Formula, System, Functional, Remark, "log₁₀ A (pre-exponential factor A in s⁻¹, with zero-point correction, 900 °C)"
GeS2 in the amorphous state, "reaction S-S + HCl → S-Cl + H-S of one molecule with one S-S bond, at one 2.06 Å bond picked for a low transition state, with the attacked S bonded to 1 S and 1 Ge, and the leaving S to 2 S at an angle of 107° to the bond", transition-state theory on r2SCAN+rVV10, not checked against measurements; a learned potential made the glass; the highest of 3 saddles; a higher saddle may lie on the way; no tunnelling or back reaction, 12.0